Compound, Symmetry, System, Method, Remark, Result
Ca₂RhPt₃, "R3̄m, #166", -, AM05, -, E_f -0.78 eV per atom
Mg2Hf3GeO10, Cm, -, PBEsol, -, average electron effective mass 0.62 m_0
Cs₂FCl, "R3̄m, #166", -, PBEsol, -, Hill-averaged shear modulus G_H 8.13 GPa; isotropic Young's modulus in the Voigt–Reuss–Hill (VRH) scheme 21.36 GPa; elastic tensor component C11 27.23 GPa; elastic tensor component C12 13.21 GPa; elastic tensor component C13 15.50 GPa
CaCu₂Se₂, "P3̄m1, #164", -, r2SCAN, -, volume per atom 19.5 Å^3/atom
Ba₂Ga₂TaNbO₁₀, "P1̄, #2", -, PBEsol, -, volume per atom 14.3 Å^3/atom
Na₂GeN₂, "I4/mmm, #139", +1.5% biaxial strain in the (100) plane, PBEsol, without LO-TO splitting, ω_max(Γ) 942 cm-1
HfZrO₄, "Pc, #7", -, HSE06, -, theoretical minimum direct band gap 5.858 eV
MgTiAuAg, "F4̄3m, #216", -, TM, -, D(E) averaged from about 0.2 eV below to about 0.2 eV above E_F 0.580 states/eV per atom; average v_F 3.756 10⁵ m/s